an N vacancy near the interface of Al2O3 on GaN(0001), 1.5 Å into the GaN from interface 1, the Ga face, (0001), of GaN against Al2O3, at a site bonded to 4 Ga
functional: hybrid DFT (HSE06)
remark: one site in one model; a metastable level; the defect moves or rebonds away from this site; includes a wider rearrangement of the stack; not converged with the cell's size; this method missed its lab check
(+3/+2) charge transition level above the VBM of GaN: 2.05 eV
(+3/+2) charge transition level below the CBM of GaN: 1.16 eV
(+3/+2) charge transition level above the VBM of amorphous Al2O3: 2.46 eV
trap level (+3/+2) below E_C of a-Al2O3: 2.98 eV

an N dangling bond (backed by three Ga) with S in place of the N near the interface of SiO2 on the polar faces of GaN, 1.0 Å into the GaN from interface 2, the N face, (000-1), of GaN against SiO2
functional: hybrid DFT (HSE06)
remark: one site in one model; one charge is only metastable; this method missed its lab check
(+1/0) charge transition level above the VBM of GaN: -0.07 eV

N dangling bond (backed by two Si) near the interface of Si3N4 on the polar faces of GaN, depth 3.3 Å in a-Si3N4 from interface 1 with the Ga face (0001) of GaN
functional: DFT (r2SCAN)
remark: one site in one model; the defect moves or rebonds away from this site; the same calculation in HSE06 missed its lab check
(0/-1) charge transition level above the VBM of GaN: 1.08 eV

interstitial H near the interface of pseudomorphic Al0.25Ga0.75N on GaN(0001), 2.5 Å into the GaN from interface 2, the N face, (000-1), of GaN against Al0.25Ga0.75N, bonded to 1 N at charge +1, bonded to 3 Ga at charge -1
functional: hybrid DFT (HSE06)
remark: one site in one model; a metastable level; this method missed its lab check
(0/-1) charge transition level above the VBM of GaN: 2.01 eV
(0/-1) charge transition level below the CBM of GaN: 1.20 eV
(0/-1) charge transition level above the VBM of Al0.25Ga0.75N: 2.19 eV
(0/-1) charge transition level below the CBM of Al0.25Ga0.75N: 1.52 eV